When GaN (P63mc) is measured, the thermal conductivity is 2 W/(cm K) (single crystal, 1e+18 carriers per cm³, in the basal plane, 298 K, n-type, laser flash). When GaN (P63mc) at ambient pressure is measured, the thermal conductivity is 200 W/(m K) (along c). When GaN (wurtzite, P63mc) at ambient pressure is measured, the thermal conductivity is 2.3 W/(cm K). According to r2SCAN, gallium nitride [P4_2/mnm] (at 8 GPa) has a direction-averaged lattice contribution to the thermal conductivity at 300 K of 160.0 W/m-K, a lattice thermal conductivity κ⊥ (normal to c) at 300 K of 143.4 W/m-K, a lattice thermal conductivity κL along c at 300 K of 193.3 W/m-K and a lattice thermal conductivity (κxx + κyy + κzz)/3 at 300 K with one isotope per element of 175.2 W/m-K.

At the RS-DDH level, SbNO [P3_2] shows a computed VBM–CBM gap of 2.72 eV.

According to PBEsol+SOC, Cs4ZnSb2 [R-3m] has an elastic tensor component C13 of 5.45 GPa, an elastic tensor component C33 of 26.98 GPa, an elastic tensor component C44 of 2.80 GPa, a νH of 0.318, a polycrystalline longitudinal sound velocity of 2.097 km s⁻¹ and a vt (polycrystal) of 1.084 km s⁻¹.

According to r2SCAN, SrPtO3 [P6_3mc] (remark: without LO-TO splitting) has a highest optical phonon frequency at Γ of 647 cm⁻¹.

At the LDA level, Cd2HgZn3S6 [P3m1] shows a reciprocal of the direction-averaged inverse hole effective mass of 0.314 mₑ.

According to HSE06, K2Mg2AsBi [P4mm] has a computed Eg (direct) of 1.198 eV.

According to LDA, ordered Sn0.5Ge0.5Te [Pm] has a V/N of 28.0 Å³/atom.

According to HSE06, Al2SnTe [I-42d] has a computed Eg (direct) of 1.768 eV and a reciprocal of the direction-averaged inverse hole effective mass of 0.215 mₑ.

At the SCAN level, YPdAu4 [R3m] shows a computed VBM–CBM gap of 0.00 eV.

At the r2SCAN level, Ta2Si3C5 [P3m1] (ε = -2.25% along [0001], all other strain components zero) shows a density of states within about 0.2 eV of the Fermi energy of 0.264 states/eV per atom, an E_strained − E_unstrained of 7.675 meV per atom and a uniaxial stress (tension positive) of -9.419 GPa.

According to GW (G0W0@PBEsol), Sc2InGaO6 [P-3m1] has a computed VBM–CBM gap of 3.57 eV.

According to GAM, NiAgGaAl [F-43m] has a lowest Γ-point phonon frequency excluding acoustic modes (imaginary reported as negative) of 143.9 cm⁻¹.

At the r2SCAN level, cadmium orthosilicate [I-42m] shows a static dielectric constant of 7.2.

According to PBEsol, B3 beryllium sulfide (-3% (001) biaxial strain) (remark: without LO-TO splitting) has a highest optical phonon frequency at Γ of 608 cm⁻¹.

According to LDA, Pt2CuB [P-3m1] (cell parameters taken from Pt2AgB) has a density of states within about 0.2 eV of the Fermi energy of 0.285 states/eV per atom and a mean Fermi velocity ⟨vF⟩ of 6.503 10⁵ m/s.

According to PBEsol, MgCd3O4 [P-43m] (+1.5% uniaxial strain along [110]) (remark: without LO-TO splitting) has a highest optical phonon frequency at Γ of 489 cm⁻¹.